First-principles data

According to r²SCAN, MgPdIn2 intermetallic in No. 63 has a states at the Fermi level per eV per atom of its element (Pd 4d) of 0.13, a states at the Fermi level per eV per atom of its element (In 5s) of 0.076 and a states at the Fermi level per eV per atom of its element (In 5p) of 0.33.
According to r²SCAN, SrIr3Ge2 (strontium iridium germanide) in No. 191 has a formation energy of -0.56 eV/atom.
At the r2SCAN+rVV10 level, C17H12Cl2N2O2Pb in P-1 shows a formation energy of -0.18 eV/atom.
At the HSE06 level, La3AgSnS7 in P63 shows a theoretical band gap of 2.97 eV.
At the r2SCAN+rVV10 level, Ba2MgPd4Bi3 in P-4m2 shows a density of 8.90 g/cm³.
According to r²SCAN, Fe3Ni4Pt in Pmma has a sizes of spin moments (with spin-orbit coupling, Fe) of 3.08 μB, a sizes of spin moments (with spin-orbit coupling, Ni) of 0.79 μB, a sizes of spin moments (with spin-orbit coupling, Pt) of 0.38 μB and a net spin moment (with spin-orbit coupling) of 12.08 μB per formula unit.
According to r²SCAN, CaPt2Zn9 intermetallic in No. 141 has an interband ε2 (3 eV) of 12 and an interband ε2 (5 eV) of 4.6.
At the r²SCAN level, La3Mg2Co intermetallic in No. 65 shows a mean Bader basin volume (La) of 30.0 Å³, a mean Bader basin volume (Mg) of 30.7 Å³ and a mean Bader basin volume (Co) of 22.8 Å³.
According to r²SCAN, NaIr3B2 (sodium iridium boride) in No. 191 has a resistivity times mean free path along worst axis of 16.3 ×10⁻¹⁶ Ω m².
According to r²SCAN, NiCo2Se4 (nickel cobalt selenide) in No. 227 has a formation energy of -0.36 eV/atom.
At the r2SCAN+rVV10 level, Ba4InN in Cmcm shows a log moment slope with log volume of 3.65 and a hydrostatic bulk modulus of 12.7 GPa.
According to r²SCAN, ZnIn intermetallic in No. 11 has an interband ε2 (3 eV) of 8.6 and an interband ε2 (5 eV) of 1.6.
At the r²SCAN level, Ni8Zn intermetallic in No. 139 shows a colour CIELAB (L*) of 85, a colour CIELAB (a*) of -1, a colour CIELAB (b*) of 3 and a colour CIELAB (C*) of 3.
At the r²SCAN level, MnNiIrAl intermetallic in No. 216 shows a magnetic moment of 1.25 μB/atom.
At the r²SCAN level, Pd3Ag2As2 in C2/m shows a colour CIELAB (L*) of 78, a colour CIELAB (a*) of 2, a colour CIELAB (b*) of 7 and a colour CIELAB (C*) of 7.
At the r²SCAN level, Pt3Bi2 in Ibam shows an absorption of a small sphere in water (400 to 700 nm) of 15 μm²/μm³ and an absorption of a small sphere in water (700 to 1350 nm) of 4.6 μm²/μm³.
At the r2SCAN+rVV10 level, Cs3SbSe3 in No. 198 shows a mean Bader charge (Cs) of 0.78 e, a mean Bader charge (Sb) of 0.78 e and a mean Bader charge (Se) of -1.04 e.
According to r2SCAN+rVV10, Na2SrBr2Cl2 in No. 12 has a field gradient Vzz (Na) of -0.35 ×10²¹ V/m², a field gradient's asymmetry (Na) of 0.83, a quadrupole coupling size (Na) of 0.887 MHz, a highest NQR line (Na) of 0.492 MHz, a field gradient Vzz (Sr) of -3.60 ×10²¹ V/m² and a field gradient's asymmetry (Sr) of 0.71.
At the r2SCAN+rVV10 level, Ba4Rh2AgZn intermetallic in No. 187 shows a width of hyperbolic range of 0.00 eV and a mean interband ε2 from 800 to 2500 nm of 24.
According to r2SCAN+U+rVV10, TlCaVCl6 in P312 has a sizes of spin moments (with spin-orbit coupling, V) of 1.76 μB and a net spin moment (with spin-orbit coupling) of 2.00 μB per formula unit.
At the r2SCAN+rVV10 level, Ba2Cu intermetallic in No. 139 shows a theoretical band gap of 0.00 eV.
At the r²SCAN level, Zr2ZnGa9 in P4/mmm shows a formation energy of -0.24 eV/atom.
According to HSE06, MgFeTeO6 in P312 has a theoretical band gap of 1.84 eV.
According to r²SCAN, Y3Rh2Cu in P4/mmm has a resistivity times mean free path along worst axis of 15.3 ×10⁻¹⁶ Ω m².